First-principles data

HSE06 gives the (110) surface of CaSn2S3 (I4/mmm) (5.7 Å film) a calculated energy band gap of 2.26 eV. HISS predicts that Sc2CF2 (P-3m1) has a calculated width of the largest electronic gap close to EF of 2.264 eV and a calculated occupied-unoccupied gap of 2.264 eV. r2SCAN gives the BaSrRhGe (11-20) surface (R3m, No. 160) (film 8.6 angstroms in thickness) a mean nearest-neighbour (NN) spacing of 2.730 Å, a slab thickness d between the centres of the outermost atoms of 7.132 Å and a separation of the closest pair of atoms of 2.383 Å. TM predicts that the L21 Zr2TiAl (110) surface (film 4.8 angstroms in thickness) (remark: doubtful: it includes the strain energy of another functional's geometry) has a γ_surf of 1.93 J/m^2. r2SCAN predicts that the (001) surface of Mg4CuGa (C2/c) (9.5 Å film) has an electron work function of 3.68 eV. LDA predicts that the (101) surface of Y3ScAg2 (P4/mmm) (6.8 Å film) (remark: doubtful: it includes the strain energy of another functional's geometry) has a γ_surf of 1.45 J/m^2. LDA gives the Pb3Sn3SeTe5 (110) surface (P2/m, No. 10) (film 11.6 angstroms in thickness) (remark: doubtful: it includes the strain energy of another functional's geometry) a γ_surf of 0.48 J/m^2. PBEsol predicts that a (10-10)-oriented film of La3Pt2NiSn3 (slab thickness of about 13 Å, surface indexed in the ordered cell) has a mean density of states in a window of roughly ±0.2 eV centred on EF of 0.518 states/eV per atom. r2SCAN predicts that orthorhombic CZSiS has a ΔHf of -0.70 eV atom⁻¹. mTASK gives a 2D slab of InSbS (C2/m, No. 12) (1-layer-thick film) an average electron effective mass of 0.46 m₀. HSE03 gives CsRbCu2F6 (I422) a compression modulus of 30 GPa. HSE06 predicts that the SrGeOSe2 (100) surface (P212121, No. 19) (film 7.0 angstroms in thickness) has a calculated energy band gap of 3.32 eV. Experiment gives bulk SrGeOSe2 (orthorhombic, P212121) a band gap of 3.16 eV. PBEsol+D3(BJ) gives the CaZnP (001) surface (C2/m, No. 12) (film 18.8 angstroms in thickness) a calculated min. direct gap of 0.937 eV. r2SCAN gives a neutral Sb-on-P antisite in Al3PAsSb (C2221) (24-atom cell, from the pure elements) an E_f of 1.29 eV. r2SCANh predicts that gold incorporated on the magnesium sublattice in Mg2CdS2Se (Cmc21, No. 36) (site fraction 1/12) has a calculated width of the largest electronic gap close to EF of 1.865 eV, a calculated occupied-unoccupied gap of 0.929 eV, a total spin magnetic moment of the cell of 1 μ_B and a largest atomic spin magnetic moment of 0.270 μ_B. PBEsol gives Bi substituting for Sn in Ca2SnO4 (Imma) (1 in 4) (remark: doubtful) a calculated width of the largest electronic gap close to EF of 1.265 eV. Experiment gives undoped Ca2SnO4 (Pbam) a band gap of 5.05 eV. PBEsol predicts that Zr substituting for Sr in β-SrSi2 (I41/amd) (1 in 10) has a mean density of states in a window of roughly ±0.4 eV centred on EF of 0.307 states/eV per atom. PBEsol predicts that In substituting for Ge in wurtzite-stannite Cu2HgGeS4 (Pmn21) (1 in 4) has an energy of substitution of -0.07 eV. r2SCAN predicts that silver incorporated on the nickel sublattice in Pd4NiCuSn2 (Pmmm, No. 47) (site fraction 1/4) has an energy of substitution of 0.51 eV. PBEsol gives iron incorporated on the cobalt sublattice in rutile-like Co(dca)2 (site fraction 1/4) a unit cell dimension a of 6.623 Å, a unit cell dimension b of 6.631 Å, a c-axis lattice parameter of 7.003 Å, an average of the 4 shortest interatomic distances from the doping site of 1.872 Å and a ΔV_atom/V_atom of -2.212 %. r2SCAN gives a neutral interstitial carbon atom in Mo2Cr3Fe (R-3m, No. 166) (24 atoms per supercell, pure elements as reference) (remark: doubtful: it includes the strain energy of another functional's geometry) an E_f of 0.95 eV. LDA gives B2 VTc a mean density of states in a window of roughly ±0.4 eV centred on EF of 0.590 states/eV per atom. HSE06 gives the TiV2Mo (110) surface (Fm-3m, No. 225) (film 8.6 angstroms in thickness) a calculated energy band gap of 0.00 eV. PBEsol gives a neutral interstitial nitrogen atom in LaFe3Ge2 (P63/mmc, No. 194) (36 atoms per supercell, pure elements as reference) an E_f of -0.40 eV.